Compound & Space group & Case & Theory & Remark & Result \\
\hline
Si$_{4}$Ge$_{3}$C & P-43m, #215 & neutral C vacancy (V$_\text{C}$), 64 atoms/cell & r2SCAN & - & electronic DOS in a window of about ±0.4 eV centered on the Fermi energy 0.146 states/eV per atom \\
ReKO$_{4}$ & C2/c, #15 & neutral H in an interstitial position (H$_\text{i}$), 24 atoms/cell & r2SCAN & - & total spin moment per cell 1 μ_B; maximum local spin moment 0.661 μ_B \\
CoAl & R-3m & (11-20) surface, 5.4 Å film & PBEsol & - & mean nearest-neighbour distance 2.394 Å; extent of the slab's atomic coordinates along the surface normal 4.228 Å; minimum atomic pair distance r$_{min}$ 2.327 Å \\
GeSiO$_{4}$ & P-42$_{1}$m, #113 & Sb on the Ge site (Sb$_\text{Ge}$), on 1 of 4 sublattice sites & PBE & doubtful: it includes the strain energy of another functional's geometry & substitution energy E$_{sub}$ 3.7 eV \\